DFT results

ordered TlGaS$_{0.5}$Te$_{1.5}$ (space group P3m1) was studied in LDA, where its energy of formation equals -0.22 eV per atom.
Within MS0, AcNa$_2$S$_2$Te$_2$Y (space group P2/m) is found to have an energy of formation of -1.65 eV per atom.
Within r2SCAN+D3(BJ)-ATM, AsGa$_2$InP$_2$ (space group P1) (remark: doubtful: it includes the strain energy of another functional's geometry) is found to have an energy of formation of -0.43 eV per atom.
In$_2$PbRb$_2$Sn (space group P4mm) was studied in r2SCAN+rVV10 (remark: doubtful: it includes the strain energy of another functional's geometry), where its energy of formation equals -0.31 eV per atom.
Within vdW-DF3-opt1, TaW2S2Se4 (space group P3m1) is found to have an energy of formation of -0.61 eV per atom.
CsHg2GaSe4 (space group I222) was studied in TM, where its energy of formation equals -0.59 eV per atom.
BaCuNi (space group P$\bar{6}$m2) was studied in LDA, where its energy of formation equals 0.11 eV per atom.
Within MACE-MPA-0 (machine-learned potential), InO$_3$Sc (space group Pmn2$_1$) is found to have an energy of formation of -2.51 eV per atom.
Within PET-OMat-S (machine-learned potential), AlBaLiSb$_2$ (space group I$\bar{4}$m2) is found to have an energy of formation of -0.67 eV per atom.
Within PBEsol, SrGeN2 (space group I-42d) is found to have an energy of formation of -0.67 eV per atom.
Within PBEsol, Ge$_2$S$_2$Se (space group Cc) is found to have an energy of formation of -0.21 eV per atom.
IrRu$_3$Sr$_8$ (space group Pm$\bar{3}$m) was studied in OFR2, where its energy of formation equals 0.41 eV per atom.